Calculated properties

| crystal | symmetry | case | method | remark | result |
|---|---|---|---|---|---|
| (0001)-oriented α-quartz (SiO2) with 9.7 × 10¹⁴ geminal surface hydroxyls per cm² | - | etch step (*O)2SiF2 + CH2F2(g) → (*O)SiF3 + *OCH2F (CH2F2 breaking the Si-O back bond), A_cell = 1.44 nm² | HSE06-D3(BJ)//r²SCAN+rVV10 with a ωB97M-V cluster correction | r2SCAN+rVV10 missed its lab check on barriers; a lower path may exist | E_act (adsorbed reactants → TS) 3.25 eV; ΔE‡ measured from the separated reactants 2.93 eV; E_a (reverse) 1.47 eV |
| Rh(110) slab with a single Hf-for-Rh substitution at 5.2 Å depth | - | - | rev-vdW-DF2 | - | perpendicular height of hafnium measured from the outermost atoms of the clean surface -5.24 angstrom; Hf displacement from the ideal lattice site 0.02 angstrom; nearest Hf–Rh separation 2.68 angstrom; net Bader charge of Hf 1.57 e; maximal displacement magnitude among host atoms 0.10 angstrom |
| interstitial hydrogen near the interface between SiO2 and Si(110) | - | d = 2.2 Å into Si from interface 1, 2-fold Si coordination for q = +1, 1-fold for q = -1 | r2SCAN | one site in one model; shallow levels aren't counted | equilibrium charge state at E_F = E_VBM of Si 1 e; equilibrium defect charge for the Fermi level at E_C of Si -1 e |
| a single Cu adatom on Cu(100) with a quarter monolayer of Cl | - | - | r²SCAN+rVV10 | the added element's arrangement is assumed | closest Cl separation at the diffusion saddle point (lowest-barrier hop) 2.14 angstrom; perpendicular height at the transition state for the most favourable hop, referenced to the clean surface's highest atom 0.38 angstrom; Bader charge at the transition state of the lowest-barrier hop 0.54 e; magnitude of the Hirshfeld atomic spin population N↑ − N↓ of the adatom at the easiest hop's saddle point 0.00 μB |
| a-Ta2O5 with an OH site density of 4.7 sites/nm² | - | bis(ethylcyclopentadienyl)ruthenium adsorbed on a full inhibitor layer of butanethiol (bound by BuSH + OH* → C4H9S* + H2O; 3.1 per nm²), in-plane cell area 1.27 nm² | transition-state theory on ωB97M-V//r²SCAN+rVV10 | not checked against measurements; one patch of a glass that a learned potential made; the slab has a lower form; with estimated vibrations | Arrhenius parameter E_a of molecular desorption at 250 °C 0.89 eV; log10 of the rate constant for non-dissociative desorption in s⁻¹ at 150 °C 7.6; log10 of the rate constant for non-dissociative desorption in s⁻¹ at 250 °C 9.7; log10 of the rate constant for non-dissociative desorption in s⁻¹ at 350 °C 11.0 |
| hydroxylated (-111) face of monoclinic-phase ZrO2 bearing 4.5 bridging OH groups per square nanometer | - | surface Zr atom (bonded to 6 O, and to N of the adsorbate; 1.5 Å below the adsorbate-free surface's top heavy atom; one of 2 alike) beside the adsorbed product of the step O-H* + Hf(NMe2)4 → O-Hf(NMe2)3* + HNMe2, adsorbed at a surface density of 0.75 × 10¹⁴ per cm² | HSE06 ΔSCF on r²SCAN+rVV10 geometries | its lab check passed, but had no case like this; the product may have lower forms; less sure for a transition metal in a compound | Zr 3d5/2 CLS relative to the substrate component -0.05 eV |
| F-terminated Si(100)-(2×1) (one F per dimer atom) | - | Cl atom (in Cl3Zr; bonded to Zr; one of 3 alike) of reacted ZrCl4 (split into Cl3FZr (with F from the slab, on F) and Cl (on Si)), adsorbed at a surface density of 0.85 × 10¹⁴ per cm² | r²SCAN on r²SCAN+rVV10 geometries | other products may be lower | ground-state QTAIM charge of Cl -0.57 e; Bader charge on Cl in the core-hole state, including the charge of the hole 0.12 e; increase in the adsorbate's Bader electron population with the core hole (an overestimate of the charge transfer) 0.14; range of initial-state Cl 2p3/2 core-level shifts among like atoms (max − min) 0.09 eV |
| bare cobalt(0001) | - | MoO2Cl2 adsorbed on a full inhibitor layer of (dimethylamino)trimethylsilane (bound by SiMe3(NMe2) → SiC5H14N* + ½ H2; 2.0 per nm²), in-plane cell area 1.47 nm² | r²SCAN+rVV10 | - | closest approach of the molecule's Mo to any surface Co atom 2.46 angstrom; precursor Mo height relative to the top of the undisturbed layer (highest heavy atom) -3.1 angstrom; adsorbate net charge from Bader analysis -1.28 e |
| product complex of the gas-phase ligand exchange Pt(acac)2 + AlCl3 → Pt(acac)Cl + Al(acac)Cl2 | - | singlet; acac: acetylacetonate | ωB97X-D3(BJ) | - | r_Pt–O (bond cleaved in the reaction) 4.66 angstrom; platinum-oxygen bond order from Mayer analysis for the bond that the reaction breaks 0.00; r_Al–Cl (bond cleaved in the reaction) 2.33 angstrom; aluminum-chlorine bond order from Mayer analysis for the bond that the reaction breaks 0.66; Pt-Cl bond distance (bond that forms during the reaction) 2.30 angstrom; Mayer bond order of the Pt–Cl bond formed in the reaction 0.63 |
| gas-phase dissociative electron attachment e⁻ + MoOCl(OMe) → MoCl(OMe) + O⁻ | - | - | CCSD(T)//ωB97X-D3(BJ) | not checked against measurements; some of this molecule's thresholds have a large triples correction | reaction threshold energy from thermochemistry at 0 K 5.44 eV |
| a-Al2O3 with an OH site density of 7.2 sites/nm² | - | trimethylgallium adsorbed on a full inhibitor layer of (dimethylamino)trimethylsilane (bound by SiMe3(NMe2) + H* → SiC3H9* + C2H7N; 2.7 per nm²), less one molecule per cell,, 1.11 nm² periodic slab, gas held at 10 Pa | transition-state theory on ωB97M-V//r²SCAN+rVV10 | not checked against measurements; one patch of a glass that a learned potential made; the slab has a lower form; with estimated vibrations | log10(equilibrium coverage) of the molecularly adsorbed species at 250 °C, as a fraction of sites and with reactions neglected -3.1 |
| beta-silicon nitride | No. 176 | defect pair of Al substituting for Si and O in an interstitial position, charge 0, spin 1/2, about C1 symmetry, nucleus: Si with 4 N at 1.73 to 1.74 Å, 3.29 Å from the atom with the most spin | r²SCAN on HSE06 geometries | - | site spin magnetisation (Voronoi-cell integration) 0.004 electrons |